Simulation summary

Compound & Symmetry & Case & Theory & Remark & ω$_{max}$(Γ) [cm-1] \\
\hline
cubic Ba$_{2}$TiPtO$_{6}$ & Fm-3m & - & DFT-r2SCAN & without LO-TO splitting & 749 \\
orthorhombic Ni$_{2}$AgAl$_{3}$ & Cmmm & - & DFT-r2SCAN & without LO-TO splitting & 350 \\
orthorhombic ordered MgZn$_{0.5}$Cd$_{0.5}$PtO$_{4}$ & Imm2 & +1% axial strain in the [010] direction & DFT-PBEsol & without LO-TO splitting & 664 \\
cubic CdSc$_{3}$O & Pm-3m & - & DFT-r2SCAN & without LO-TO splitting & 453 \\
tetragonal Pb$_{5}$C$_{4}$Ge & I-4m2 & under biaxial strain of +1% in the (001) plane, other dimensions fixed & DFT-PBEsol & without LO-TO splitting & 495 \\
hexagonal NbS & P-6m2 & under biaxial strain of +2% in the (10-10) plane, other dimensions fixed & rev-vdW-DF2 & without LO-TO splitting & 330 \\
monoclinic HfSnSi$_{2}$CGe$_{3}$ & Cm & - & DFT-PBEsol & without LO-TO splitting & 705 \\
rhombohedral Zn$_{2}$BiSbO$_{6}$ & R-3 & - & DFT-r2SCAN & without LO-TO splitting & 660 \\
hexagonal Hf$_{4}$ZnGeC$_{2}$ & P-6m2 & - & DFT-PBEsol & without LO-TO splitting & 600 \\
Hg4CdSSe4 & Imm2 & - & DFT-PBEsol & without LO-TO splitting & 247 \\
β-Cu$_{2}$HgI$_{4}$ & - & +3% axial strain in the [001] direction & DFT-HSE06 & without LO-TO splitting & 128 \\
monoclinic KRbCu$_{2}$ZrTe$_{4}$ & P2 & - & DFT-PBEsol & without LO-TO splitting & 248 \\